First-principles data

r2SCAN run on Cu2ZrS3 (space group Cm) finished: density = 4.928 g cm⁻³, avg. NN distance rNN = 2.317 angstrom, average distance d_avg from Zr to the 4 nearest atoms = 2.553 angstrom